Calculations on triclinic Sr2Al7GaS14 (P1, no. 1) with CAM-B3LYP (remark: doubtful: it includes the strain energy of another functional's geometry) yield an energy of mixing from SrGa4S7 and SrAl4S7 in the C2/c structure of -0.315 meV/atom.